DFT results

V migration by the vacancy mechanism in VN [P-6m2] (self-diffusion) was studied in DFT-r2SCAN (remark: not checked against measurements; activation energies built on it missed their lab check), where its barrier to long-range 3D migration equals 2.55 eV.
diffusion of the interstitial H along the coincidence interface of Al3Sc(111) with Ti-terminated TiN(111) (matched at 1:4 surface cells, rotated by 0°, TiN strained by -3.4% and -3.4%) was studied in RPBE (remark: the same calculation in r2SCAN missed its lab check; an idealized interface), where its migration barrier along [10-1] equals 1.11 eV, its migration barrier along [-12-1] equals 1.11 eV, its migration barrier along the easiest direction, referenced to bulk equals 0.97 eV and its migration barrier in the easiest direction minus the bulk's, plus the segregation energy equals -0.32 eV.
Vacancy-mediated migration of Ru in WC [P-6m2] (on W's site, paired with a vacancy of W) was studied in DFT-r2SCAN (remark: not checked against measurements; activation energies built on it missed their lab check), where its migration energy in the (001) plane equals 4.23 eV, its Em (3D), upper bound equals 4.28 eV and its E_saddle,max (solute hops) − E_min (solute–vacancy pair) equals 4.23 eV.
the Cu vacancy on Al/Cu-terminated C2/m CuAl(20-1) (ideal cut, cell with β = 125°) was studied in DFT-r2SCAN (remark: this method missed its lab check on pure metals' adatoms; a lower path may exist; a lower form of the defect may exist; another, rearranged cut of this plane is lower; this ideal face wouldn't be stable in equilibrium), where its migration barrier along [0-10] equals 1.34 eV, its sum of formation and migration energies for diffusion along [0-10], stoichiometric composition at 300 °C equals 1.63 eV, its Em (⊥ [0-10]) equals 1.48 eV and its diffusion activation energy normal to [0-10], including the defect formation energy, for the stoichiometric crystal at 300 °C equals 1.77 eV.
Vacancy-mediated migration of Pd in TiAl3 [I4/mmm] (on Al's site, paired with a vacancy of Al) was studied in RPBE on r2SCAN geometries (remark: not checked against measurements; activation energies built on it missed their lab check), where its migration energy in the (001) plane equals 1.28 eV, its Em (3D), upper bound equals 1.42 eV and its E_saddle,max (solute hops) − E_min (solute–vacancy pair) equals 1.28 eV.
Within RPBE, diffusion of the Si self-interstitial along the coincidence interface of C54 TiSi2(001) with Si-terminated 3C-SiC(111) (matched at 3:7 surface cells, rotated by 10.7°, SiC strained by 1.6% and 1%, with a the shortest axis and c the longest) (remark: the same calculation in r2SCAN missed its lab check; an idealized interface; may depend on the cell's width) is found to have a migration barrier along [110] of 0.91 eV, a migration barrier in the plane, perpendicular to [110] of 0.91 eV, a migration barrier along the easiest direction, referenced to bulk of 0.83 eV and a migration barrier in the easiest direction minus the bulk's, plus the segregation energy of 0.04 eV.
Within RPBE, the Au atom adsorbed on the Al/Au-terminated P21/m-AuAl(10-1) surface (ideal cut, lowest-energy termination, cell with β = 92°) (remark: the same calculation in r2SCAN missed its lab check on pure metals' adatoms; a lower path may exist; may depend on the cell's size; this ideal face wouldn't be stable in equilibrium) is found to have an Em (⊥ [010]) of 0.63 eV.
Within DFT-PBEsol, vacancy-assisted diffusion of substitutional Ca on Zn sites in zincite (ZnO) (path: the lowest for long-range travel within one plane, charge -2) (remark: not checked against measurements) is found to have an activation barrier for hopping of 1.12 eV.
diffusion of the Al self-interstitial in bulk CsCl-type NiAl was studied in DFT-r2SCAN (remark: not checked against measurements; the defect's lowest form includes an antisite, and might come apart), where its barrier to migration equals 0.37 eV.
Within DFT-HSE06, interstitial Ru diffusion in 3C-SiC [F-43m] (path: the lowest for long-range travel, charge +2) (remark: not checked against measurements) is found to have an activation barrier for hopping of 3.52 eV.
Within DFT-HSE06, interstitial Ta diffusion in diamond cubic Si [Fd-3m] (path: the lowest for long-range travel, charge +1) is found to have an activation barrier for hopping of 2.33 eV.
Interstitial Ru diffusion in monoclinic ZrO2 [P2_1/c] (path: the lowest for long-range travel within one plane, charge +1) was studied in DFT-r2SCAN (remark: not checked against measurements), where its activation barrier for hopping equals 2.92 eV.
Within DFT-HSE06, vacancy-assisted diffusion of substitutional Ti on Hf sites in monoclinic HfO2 [P2_1/c] (path: the lowest for long-range travel along one line, charge -4) (remark: not checked against measurements) is found to have an activation barrier for hopping of 2.39 eV.
diffusion of the Al self-interstitial in bulk CsCl-type RhAl was studied in RPBE (remark: not checked against measurements), where its barrier to migration equals 0.18 eV.
the Si vacancy on Si-terminated A15 Mo3Si(110) (ideal cut, lowest-energy termination) was studied in DFT-PBEsol (remark: the same calculation in r2SCAN missed its lab check on pure metals' adatoms), where its migration barrier along [001] equals 2.38 eV, its sum of formation and migration energies for diffusion along [001], stoichiometric composition at 300 °C equals 4.08 eV, its Em (⊥ [001]) equals 2.49 eV and its diffusion activation energy normal to [001], including the defect formation energy, for the stoichiometric crystal at 300 °C equals 4.20 eV.
diffusion of the Ni self-interstitial along the (011) twin boundary in MnP-type NiSi was studied in RPBE (remark: not checked against measurements), where its migration barrier along [100] equals 1.17 eV and its migration barrier along [01-1] equals 1.14 eV.
the Si adatom on the MnP-type RhSi(011) surface with Si termination (ideal cut, lowest-energy termination) was studied in RPBE (remark: the same calculation in r2SCAN missed its lab check on pure metals' adatoms), where its migration barrier along [100] equals 1.23 eV, its sum of formation and migration energies for diffusion along [100], stoichiometric composition at 300 °C equals 1.68 eV, its Em (⊥ [100]) equals 0.70 eV and its diffusion activation energy normal to [100], including the defect formation energy, for the stoichiometric crystal at 300 °C equals 1.16 eV.
Within DFT-r2SCAN, Ta diffusion via vacancies in TaN [P-6m2] (self-diffusion) (remark: not checked against measurements; activation energies built on it missed their lab check) is found to have a barrier to long-range 3D migration of 3.87 eV.
Within DFT-PBEsol, interstitial Ag diffusion in 2H-AlN (path: the lowest for long-range travel within one plane, charge +1) (remark: not checked against measurements) is found to have an activation barrier for hopping of 0.92 eV, a migration volume ΔVm = ∂Em/∂P of 2.4 Å^3, a slope of migration energy vs. tensile biaxial strain in the (001) plane of -67 meV/%, a minimum strain derivative of the migration barrier over orientations, uniaxial stress along [100] (tensile strain positive) of -26 meV/% and a max. dE_m/dε over orientations (uniaxial stress ∥ [100], tensile ε > 0) of -19 meV/%.
diffusion of the interstitial O along the coincidence interface of Al3Sc(111) with O-terminated α-quartz SiO2(0001) (matched at 3:4 surface cells, rotated by 30°, SiO2 strained by 1.7% and 1.7%) was studied in DFT-r2SCAN (remark: this method missed its lab check; an idealized interface; a lower structure may exist), where its migration barrier along [10-1] equals 1.75 eV, its migration barrier along [-12-1] equals 1.75 eV, its migration barrier along the easiest direction, referenced to bulk equals 1.16 eV and its migration barrier in the easiest direction minus the bulk's, plus the segregation energy equals -1.16 eV.
Within RPBE on r2SCAN geometries, vacancy-mediated migration of Si in Cu [Fm-3m] (on Cu's site, paired with a vacancy of Cu) (remark: not checked against measurements) is found to have a barrier to long-range 3D migration of 0.64 eV, an E_saddle,max (solute hops) − E_min (solute–vacancy pair) of 0.64 eV and an impurity–vacancy binding energy (positive if attractive) of 0.11 eV.
Within RPBE, vacancy-assisted diffusion of substitutional Co on Nb sites in bcc Nb (path: the lowest for long-range travel) (remark: an unconfirmed saddle) is found to have an activation barrier for hopping of 1.35 eV.
P migration by the interstitial mechanism in MgO [Fm-3m] (path: the lowest for long-range travel, charge -1) was studied in DFT-HSE06 (remark: not checked against measurements), where its activation barrier for hopping equals 1.25 eV, its migration volume ΔVm = ∂Em/∂P equals 2.7 Å^3, its dE_m/dε for in-plane biaxial strain, (001) plane (ε > 0 in tension, min. over orientations) equals -141 meV/%, its biaxial strain sensitivity of the activation energy for migration, (001) plane, tension positive, signed maximum over orientations equals 13 meV/%, its minimum strain derivative of the migration barrier over orientations, uniaxial stress along [110] (tensile strain positive) equals -166 meV/% and its max. dE_m/dε over orientations (uniaxial stress ∥ [110], tensile ε > 0) equals 31 meV/%.
Within DFT-HSE06, interstitial Sn diffusion in zinc-blende GaAs (path: the lowest for long-range travel, charge +2) is found to have an activation barrier for hopping of 1.27 eV.
Within RPBE, the Si adatom on CrB-structured CaSi(110) with Ca termination (ideal cut, lowest-energy termination) (remark: the same calculation in r2SCAN missed its lab check on pure metals' adatoms; its lowest form is Si vacancy plus 2 × Si adatom; uses lower magnetic states in which it wasn't relaxed; this ideal face wouldn't be stable in equilibrium) is found to have a migration barrier along [001] of 0.78 eV and a relative saddle energy (path ∥ [001], unreconstructed defect taken as zero) of 0.68 eV.
Within RPBE, diffusion of the Ni vacancy in bulk NiSi2 (remark: the same calculation in r2SCAN missed its lab check) is found to have a barrier to migration of 1.84 eV.
Within DFT-PBEsol, W migration by the interstitial mechanism in hexagonal La2O3 [P-3m1] (path: the lowest for long-range travel within one plane, charge +2) (remark: not checked against measurements) is found to have an activation barrier for hopping of 2.77 eV, a migration volume ΔVm = ∂Em/∂P of 27.5 Å^3, a slope of migration energy vs. tensile biaxial strain in the (001) plane of 32 meV/%, a minimum strain derivative of the migration barrier over orientations, uniaxial stress along [100] (tensile strain positive) of -115 meV/% and a max. dE_m/dε over orientations (uniaxial stress ∥ [100], tensile ε > 0) of 78 meV/%.
Within DFT-PBEsol, diffusion of the Rh vacancy along the coincidence interface of RhAl(110) with O-terminated α-quartz SiO2(0001) (matched at 10:6 surface cells, rotated by 0°, SiO2 strained by 0.9% and -1.1%) (remark: the same calculation in r2SCAN missed its lab check; an idealized interface; metastable, as the host can rebuild around the defect) is found to have a migration barrier along [001] of 2.60 eV, a migration barrier along [1-10] of 2.84 eV, a migration barrier along the easiest direction, referenced to bulk of -0.97 eV and a migration barrier in the easiest direction minus the bulk's, plus the segregation energy of -2.57 eV.
diffusion of the Mo vacancy along the coincidence interface of tetragonal MoSi2(110) with Ru(0001) (matched at 7:19 surface cells, rotated by 4.2°, Ru strained by 1.6% and 1.3%) was studied in DFT-r2SCAN (remark: this method missed its lab check; an idealized interface), where its migration barrier along [-111] equals 3.58 eV, its migration barrier in the plane, perpendicular to [-111] equals 3.58 eV, its migration barrier along the easiest direction, referenced to bulk equals -2.32 eV and its migration barrier in the easiest direction minus the bulk's, plus the segregation energy equals -4.06 eV.
the zirconium adatom on the silicon/zirconium-terminated (001) face of C49-type ZrSi2 (ideal cut) was studied in DFT-PBEsol (remark: the same calculation in r2SCAN missed its lab check on pure metals' adatoms; its lowest form is Zr on Si's site plus Si adatom; a lower path may exist; uses lower magnetic states in which it wasn't relaxed; this ideal face wouldn't be stable in equilibrium), where its migration barrier along [100] equals 1.14 eV, its sum of formation and migration energies for diffusion along [100], stoichiometric composition at 300 °C equals 3.19 eV, its migration energy barrier Em along [100] with respect to the path's lowest metastable configuration equals 1.10 eV, its relative saddle energy (path ∥ [100], unreconstructed defect taken as zero) equals 1.14 eV, its Em (⊥ [100]) equals 3.27 eV and its diffusion activation energy normal to [100], including the defect formation energy, for the stoichiometric crystal at 300 °C equals 5.33 eV.
Vacancy-mediated migration of Zn in ZrN [Fm-3m] (on N's site, paired with a vacancy of N) was studied in PBEsol on r2SCAN geometries (remark: not checked against measurements; activation energies built on it missed their lab check), where its barrier to long-range 3D migration equals 3.06 eV and its E_saddle,max (solute hops) − E_min (solute–vacancy pair) equals 3.03 eV.
diffusion of the Al vacancy along the Σ9 (221)[1-10] symmetric tilt grain boundary in CsCl-type RuAl was studied in DFT-PBEsol (remark: not checked against measurements), where its migration barrier along [1-10] equals 1.66 eV and its migration barrier along [11-4] equals 2.37 eV.